Calculated properties

amorphous InGaZnO4 (cooled at 3 K/ps), O atom (bonded to 2 Ga and 1 Zn; 2.80 Å from the defect) at an O vacancy (charge +2; the missing O was bonded to 2 In and 1 Ga; nearest metals In at 2.5 Å, In at 2.6 Å, Ga at 2.6 Å, Ga at 3.2 Å and Zn at 3.2 Å)
functional: r2SCAN
remark: not checked against measurements; a learned potential made the glass; without the cell's charged background, about 0.2 eV higher per unit of positive charge; with the core hole its sign may differ
initial-state O 1s core-level binding energy shift relative to the O average in the defect-free film: -0.11 eV
initial-state ΔBE(O 1s) vs. the same atom without the defect: 0.28 eV